The (10-10) surface of Cd2SeS (P3m1) (ending in CdS over CdSe, from the bulk band edges) was studied in HSE, where its EA equals 4.6 eV.
A Na-on-In substitution in cubic In2O3 (site 24d at 0.28 0 0.25) was studied in HSE (remark: further charges may be stable), where its transition level ε(+2/+1) measured from the VBM equals 0.14 eV, its transition level ε(+2/+1) measured down from the CBM equals 2.45 eV, its transition level ε(+1/0) measured from the VBM equals 1.12 eV, its transition level ε(+1/0) measured down from the CBM equals 1.48 eV, its transition level ε(0/-2) measured from the VBM equals 1.56 eV and its transition level ε(0/-2) measured down from the CBM equals 1.03 eV.
Within r²SCAN with HSE06 band edges, a S monovacancy in KS2O3 (Cc, monoclinic) (site 4a at 0.38 0.14 0.84) (remark: further charges may be stable) is found to have a number of unpaired electrons in the 0 charge state of 0.00, a number of unpaired electrons in the -1 charge state of 1 and a number of unpaired electrons in the -2 charge state of 0.00.
Within r²SCAN with HSE06 band edges, an As-on-Ta substitution in B-Ta2O5 is found to have a no-phonon line energy for hole trapping by the defect in charge state -2 of 2.61 eV, a reorganisation energy λ for hole capture by a centre of charge -2 of 0.86 eV, an average vibrational quantum for hole capture by a center of charge -2 of 78 meV, a lower bound on the Huang–Rhys factor S for hole capture in charge state -2 of 11.1, a classical hole capture barrier (q = -2) of 0.88 eV and a vertical emission energy for radiative hole capture by the -2 state of 1.75 eV.
Within r²SCAN+rVV10, Sr2CaBi2Cu2O8 (Ccc2, orthorhombic) is found to have a stacking period per layer in the parent crystal of 15.54 angstrom and a min. interlayer contact length of 3.41 angstrom.
Pm vacancy in Cs3Pr2PmS6 (C2/m) was studied in r²SCAN+rVV10 with HSE06 band edges (remark: further charges may be stable), where its luminescence band width at 300 K for capture of an electron by the defect with charge -2 equals 0.41 eV.
Within r²SCAN with HSE06 band edges, a C-on-P substitution in Sr3(BO3)P (P63/mmc, hexagonal) is found to have a no-phonon line energy for hole trapping by the defect in charge state -1 of 1.87 eV, a reorganisation energy λ for hole capture by a centre of charge -1 of 0.57 eV, an average vibrational quantum for hole capture by a center of charge -1 of 39 meV, a lower bound on the Huang–Rhys factor S for hole capture in charge state -1 of 14.8, a classical hole capture barrier (q = -1) of 0.73 eV and a vertical emission energy for radiative hole capture by the -1 state of 1.30 eV.
Ca on Ga's site next to Cd on Ga's site in wurtzite GaN (P63mc) was studied in HSE (remark: another spin is within 0.1 eV), where its magnetic moment (q = +1) equals 1 Bohr magnetons and its magnetic moment (q = 0) equals 0 Bohr magnetons.